Calculated properties

Task: estimate the HSE result for Cu3 Fe4 O12 Yb1 in Im-3, cubic.
Answer: magnitude of the largest Fe magnetic moment within atomic spheres 3.97 μ_B and magnitude of the largest Yb magnetic moment within atomic spheres 0.99 μ_B